Simulation summary

compound & functional & work of separation per unit area [J/m2] & shortest film–substrate distance [Å] & junction contact potential [eV] \\
\hline
SrMg(110) (Pm$\bar{3}$m) on top of FeNi$_{3}$(110) (Pm$\bar{3}$m) & r2SCAN+rVV10 & 2.80 & 2.64 & -1.62 \\